DFT results

1. monoclinic Fe2Cu (space group C2/m, no. 12): r2SCAN enthalpy of formation 0.03 eV per atom
2. BaPt2O4 (space group P-1), no spin: r2SCAN enthalpy of formation -1.42 eV per atom
3. hexagonal OsB: r2SCAN enthalpy of formation -0.26 eV per atom
4. monoclinic NaSr5GeSe5 (space group Cm, no. 8): r2SCAN enthalpy of formation -1.97 eV per atom